When orthorhombic Ba2Mg2GeN4 (Ibam, #72) (temperature: 300, bands: hse06, carriers: electrons, doping: 19) is calculated with r2SCAN's bands fitted to HSE06's (with spin-orbit coupling), the HSE06 band gap of the underlying bands, including spin–orbit coupling is 2.91 eV.